Within HSE06 hybrid DFT, beryllium on the nickel site (Be$_\text{Ni}$) in nickel orthosilicate spinel (12.5% Be) is found to have a calculated widest gap near the Fermi level of 4.598 eV, a calculated gap between filled and empty levels of 4.598 eV, a net spin moment of the cell of 14 μB and a largest spin moment on one atom of 1.738 μB.
A neutral vacant palladium site (Va$_\text{Pd}$) in ThPdPb [F$\bar{4}$3m, No. 216] (24-atom cell) was studied in B3LYP+SOC, where its calculated widest gap near the Fermi level equals 0.447 eV and its calculated gap between filled and empty levels equals 0.447 eV.